Crystal & Space group & Theory & Result \\
\hline
CdS$_2$O$_4$As$_2$F$_{12}$ & Fdd2, No. 43 & r2SCAN & electrons per atom (filled shells, S 3p) 2.1; band centre from the valence band top (filled shells, S 3p) -4.43 eV; electrons per atom (filled shells, O 2p) 4.7; band centre from the valence band top (filled shells, O 2p) -2.84 eV; electrons per atom (filled shells, F 2p) 5.6; band centre from the valence band top (filled shells, F 2p) -2.66 eV \\
GaMoVC & P$\bar{6}$m2, No. 187 & r2SCAN & electrons per atom (filled shells, V 3d) 3.9; band centre from the Fermi level (filled shells, V 3d) -2.71 eV; electrons per atom (filled shells, Mo 4d) 5.2; band centre from the Fermi level (filled shells, Mo 4d) -3.58 eV; electrons per atom (filled shells, Ga 4s) 1.1; band centre from the Fermi level (filled shells, Ga 4s) -6.83 eV \\
Rh$_6$CrMo & P4/mmm, No. 123 & r2SCAN & electrons per atom (filled shells, Mo 4d) 5.0; band centre from the Fermi level (filled shells, Mo 4d) -3.29 eV; electrons per atom (filled shells, Cr 3d) 4.9; band centre from the Fermi level (filled shells, Cr 3d) -2.15 eV; electrons per atom (filled shells, Rh 4d) 8.2; band centre from the Fermi level (filled shells, Rh 4d) -3.13 eV \\
PaRb$_2$CsCl$_8$ & P2/m, No. 10 & r2SCAN+rVV10 & electrons per atom (filled shells, Cs 5p) 6.0; band centre from the valence band top (filled shells, Cs 5p) -6.81 eV; electrons per atom (filled shells, Rb 4p) 6.0; band centre from the valence band top (filled shells, Rb 4p) -9.67 eV; electrons per atom (filled shells, Pa 6d) 2.5; electrons per atom (filled shells, Pa 5f) 1.6 \\
C7H3NO4Zn & Pna21 & r2SCAN+rVV10 & electrons per atom (filled shells, Zn 3d) 10; band centre from the valence band top (filled shells, Zn 3d) -4.10 eV; electrons per atom (filled shells, C 2p) 2.5; band centre from the valence band top (filled shells, C 2p) -5.27 eV; electrons per atom (filled shells, O 2p) 4.8; band centre from the valence band top (filled shells, O 2p) -3.17 eV \\
DyCaNaF$_6$ & P3, No. 143 & r2SCAN & electrons per atom (filled shells, Dy 5d) 1.0; band centre from the valence band top (filled shells, Dy 5d) -2.14 eV; electrons per atom (filled shells, F 2p) 5.7; band centre from the valence band top (filled shells, F 2p) -1.17 eV \\
Ti2Ni3Rh3 & Pmmm & r2SCAN & electrons per atom (filled shells, Ti 3d) 2.8; band centre from the Fermi level (filled shells, Ti 3d) -2.56 eV; electrons per atom (filled shells, Ni 3d) 8.8; band centre from the Fermi level (filled shells, Ni 3d) -1.99 eV; electrons per atom (filled shells, Rh 4d) 8.3; band centre from the Fermi level (filled shells, Rh 4d) -2.97 eV \\
ZrTiSi2 & P21/m & r2SCAN & electrons per atom (filled shells, Zr 4d) 3.4; band centre from the Fermi level (filled shells, Zr 4d) -2.50 eV; electrons per atom (filled shells, Ti 3d) 3.0; band centre from the Fermi level (filled shells, Ti 3d) -1.87 eV; electrons per atom (filled shells, Si 3p) 2.9; band centre from the Fermi level (filled shells, Si 3p) -3.82 eV \\
Ag2HP3O9 & P-1 & r2SCAN & electrons per atom (filled shells, O 2p) 4.9; band centre from the valence band top (filled shells, O 2p) -4.34 eV \\
V3Cr3Si2 & R32 & r2SCAN & electrons per atom (filled shells, V 3d) 4.0; band centre from the Fermi level (filled shells, V 3d) -1.98 eV; electrons per atom (filled shells, Cr 3d) 5.3; band centre from the Fermi level (filled shells, Cr 3d) -1.97 eV; electrons per atom (filled shells, Si 3p) 3.1; band centre from the Fermi level (filled shells, Si 3p) -3.98 eV \\
SrSn$_4$P$_6$O$_{24}$ & R$\bar{3}$, No. 148 & r2SCAN & electrons per atom (filled shells, Sn 5s) 0.6; band centre from the valence band top (filled shells, Sn 5s) -8.11 eV; electrons per atom (filled shells, Sn 5p) 0.9; band centre from the valence band top (filled shells, Sn 5p) -5.51 eV; electrons per atom (filled shells, P 3p) 1.0; band centre from the valence band top (filled shells, P 3p) -4.89 eV \\
Co$_2$Ta$_2$Mg & P4/mbm, No. 127 & r2SCAN & electrons per atom (filled shells, Ta 5d) 4.3; band centre from the Fermi level (filled shells, Ta 5d) -2.62 eV; electrons per atom (filled shells, Co 3d) 7.8; band centre from the Fermi level (filled shells, Co 3d) -2.30 eV \\